{"compound": "Ga2AlLa3Ba3Si3", "space_group": "C2, no. 5", "method": "AM05", "density of states within about 0.4 eV of the Fermi level [states/eV per atom]": 0.727}